Computed values

## Ba3SiSe (space group Imma, No. 74)
MACE-MPA-0+D3(BJ) (machine-learned potential) results
shear modulus (Hill average): 7.03 GPa
Young's modulus (Hill average): 19.52 GPa
Poisson's ratio (Hill average): 0.388
longitudinal speed of sound in a polycrystal: 3.050 km/s
transverse speed of sound in a polycrystal: 1.307 km/s
elastic Debye temperature: 126.6 K

## La2SiBr2 (space group R-3m, No. 166)
r2SCAN+rVV10 results
electron effective mass: 0.39 electron masses